Calculated properties

formula  space group  system  method  remark  result
indium metal  P6₃/mmc  -  DFT-LDA  -  average DOS within approximately ±0.2 eV of the Fermi level 0.400 states/eV per atom
Sr₄SeTe₃  Cmmm  +2.4% uniaxial strain along [100]  hybrid DFT (HSE06)  -  average volume per atom 36.2 Å³ per atom
BaAl2Ga2O7  P63/m  at 3 GPa  r2SCAN+rVV10+SOC  -  calculated minimum direct band gap 4.800 eV
ScHgCsCl₆  P312  -  DFT (PBEsol)  -  E_form -1.65 eV per atom
Mg2LaTaO6  R-3  +3% uniaxial strain along [11-20]  DFT (r2SCAN)  doubtful  reciprocal of the direction-averaged inverse hole effective mass 2.632 m_0
Sn₄La₃Ge₂  C2/m  on the lattice of La3Al4Ge2  MACE-MPA-0 (machine-learned potential)  -  compression modulus 97 GPa
Mg2HfZrRh2Ga2  P-4m2  -  optB88-vdW  doubtful: it includes the strain energy of another functional's geometry  E_form -0.51 eV per atom
Co₅Pt₂Fe₂Mn  P4/mmm  -  DFT (PBEsol)  -  E_form 0.00 eV per atom
Na2SnBrI3  I4mm  -  GLLB-SC  -  calculated band gap E_g 1.57 eV
Hf₃SnPb₂O₉  Cmmm  on the lattice of Pb2SnTi3O9  DFT (r2SCAN)  -  median optical transition energy 6.953 eV
PtTiTe₄  P2/m  -  r2SCAN+rVV10  -  average DOS within approximately ±0.2 eV of the Fermi level 0.516 states/eV per atom
NiCoRuTa  Pmmm  -  PBEsol+DMFT  -  largest paramagnetic-state d-shell local moment at long times 0.445 μ_B; largest instantaneous d-shell magnetic moment 1.497 μ_B; mass enhancement factor 1.585